According to ωB97M-V//ωB97X-D3(BJ), the gas-phase dissociative ionization e⁻ + Ru(acac)2(CO) → Ru(acac)2 + CO⁺ + 2 e⁻ (acac: acetylacetonato) (remark: not checked against measurements) has a thermodynamic threshold (T = 0 K) of 15.75 eV.
At the DFT-PBEsol level, Hf₀.₅Zr₀.₅O₂ in the monoclinic P21/c structure, cation sublattice 12.5% occupied by W and 6.25% vacant to compensate the dopant charge (fully relaxed, single Zr₁₄Hf₁₂W₄O₆₄ SQS) (remark: not checked against measurements) shows an orientationally averaged ε_∞ of 5.27.
According to transition-state theory on ωB97M(2)//PBE0-D3(BJ), the gas-phase reaction MnCp2 + NH3 → MnCp(NH2) + CpH (remark: not checked against measurements; the saddle lies below the separated products; a ground state's spin is unsure; the barrier from the reactants' complex may be much higher) has a log10 of the rate per molecule in s⁻¹ at a co-reactant partial pressure of 100 Pa and 200 °C of -6.9, a log10 of the rate per molecule in s⁻¹ at a co-reactant partial pressure of 100 Pa and 300 °C of -5.3 and a log10 of the rate per molecule in s⁻¹ at a co-reactant partial pressure of 100 Pa and 400 °C of -4.2.
According to RPBE ΔSCF on r2SCAN+rVV10 geometries, a C atom (bonded to 2 H, C and Al; one of 2 alike) of intact adsorbed AlEt3 on clean C54 TiSi₂(001) surface (surface coverage 0.64 nm⁻²) (remark: not checked against measurements; the thin slab distorts; the surface is metastable, as it has a lower form) has a core-level C 1s binding-energy shift (relative to C bonded to 2 H, C and Al in gaseous AlEt3, after adding the adsorbate-free surface's work function) of -1.96 eV.
According to HSE06 + a hydrogenic model with r2SCAN's band mass, a Si substitutional on In in ZB InAs (remark: spin-orbit coupling matters here, and is left out; this method missed its lab check) has a (0/+1) charge transition level above the VBM of 0.43 eV and a (0/+1) charge transition level below the CBM of 0.00 eV.
At the ωB97M-V/C-PCM//B3LYP-D4 level, the reaction of HF with SiH₃(GeH₃) in water to give GeH₃F and SiH₄ (1 M undissociated species in pure water, implicit solvent only) (remark: checked against only a few measurements) shows a ΔG at 25 °C of -38.1 kJ/mol.
At the CCSD(T)//PBE0-D3(BJ) level, the gas-phase reaction Al(iPr-amd)Cl2 → AlHCl2 + CH3CH(CH3)NC(CH3)NC(CH3)CH3 (iPr-amd: N,N'-diisopropylacetamidinate) (remark: not checked against measurements) shows a ΔH_rxn at 298 K of 309.0 kJ/mol.
According to ωB97M-V/C-PCM//B3LYP-D4, the aqueous cleavage of the Si-O bond of Si(OPO(OH)2)(OSiH3)2-OSiH3 (a cluster model of SiO2) by acid hydrolysis with H3O⁺ (1 M etchant, 3 more waters treated explicitly, associative channel) (remark: this method missed its lab check; probably too high, as the hydronium must stay beside the bond) has a Gibbs free energy of the reactant complex relative to the separated reactants at 25 °C of 14.3 kJ/mol, a free energy of the Si–O bond-forming transition state TS1 relative to the isolated reactants at 25 °C of 63.4 kJ/mol, a free energy of intermediate 1 (adduct) at 25 °C with respect to the separated reactants of 57.3 kJ/mol, a TS2 free energy referenced to the free reactants (H-transfer step, T = 25 °C) of 68.0 kJ/mol, a Gibbs free energy of the second intermediate (adduct) relative to the separated reactants at 25 °C of 67.6 kJ/mol and a ΔG(TS3, Si–O cleavage + H transfer) vs. separated reactants at 25 °C of 68.3 kJ/mol.
According to transition-state theory with Eckart tunneling on ωB97M-V//ωB97X-D3(BJ), the oxidative addition reaction RhH(CO)₃ + HI → RhH₂I(CO)₃ in the gas phase (remark: this method missed its lab check on rates; part of the path wasn't followed, so the barrier may be higher; overstated, as the saddle lies below the reactants; may be far slower at low pressure) has a log10 of the reaction efficiency k/k_coll at 100 °C in the high-pressure limit of -2.3, a log10 of the reaction efficiency k/k_coll at 200 °C in the high-pressure limit of -2.7, a log10 of the reaction efficiency k/k_coll at 300 °C in the high-pressure limit of -2.9 and a log10 of the reaction efficiency k/k_coll at 400 °C in the high-pressure limit of -3.0.
According to ωB97M-V//ωB97X-D3(BJ), the gas-phase dissociation SiH(OMe)⁻ → SiH⁻ + OCH3 (remark: not checked against measurements) has a dissociation energy at 0 K of 3.81 eV.
At the DFT-r2SCAN level, a Zn atom (bonded to 6 O; to 5 O without the defect; 3.54 Å from the defect) at an O vacancy (charge 0; the missing O was bonded to 2 In, 1 Ga and 1 Zn; nearest metals Ga at 1.6 Å, In at 1.8 Å, Zn at 2.3 Å, In at 2.7 Å and In at 3.5 Å) in amorphous indium gallium zinc oxide with an atomic ratio of In:Ga:Zn = 5:1:6 (remark: not checked against measurements; a learned potential made the glass; with the core hole its sign may differ) shows a Zn 1s binding energy shift in the initial-state approximation, relative to the Zn mean in the pristine film of -0.24 eV and a Zn 1s binding energy shift without final-state effects, relative to the same atom in the absence of the defect of -0.05 eV.
At the RPBE//PBE0-D3(BJ) level, the gas-phase reaction [CH3][N]1[SiH]2[N]([CH3])[C]12[CH3] → [CH3][N]1[Si]2[N]([CH3])[C]12[CH3] + H (remark: not checked against measurements) shows a ΔH_rxn at 298 K of 277.7 kJ/mol.